Simulation summary

| Crystal | Symmetry | Case | Functional | Calculated electronic band gap [eV] |
|---|---|---|---|---|
| monoclinic Au2CdGeSe3Te | Cm, #8 | - | r2SCAN | 0.00 |
| monoclinic TaAs2 | C2/m, #12 | [010] axis strained uniaxially by -3% | mBJ | 0.00 |
| rhombohedral La2Te2S | R-3m, #166 | +1.5% isotropic strain within the (0001) plane | HSE06+D3 | 1.80 |
| tetragonal SrAu2Zn2 | P4/nmm, #129 | - | HSE06 | 0.00 |
| triclinic Rb2Hg3Pb2S8 | P-1, #2 | - | AM05 | 0.99 |
| orthorhombic CdMg4S3Te2 | Imm2, #44 | - | mBEEF | 2.14 |
| tetragonal Na2TlPS4 | I-42m, #121 | - | optPBE-vdW | 2.66 |
| NiCr2SnO6 | R3 | - | SCAN0 | 5.74 |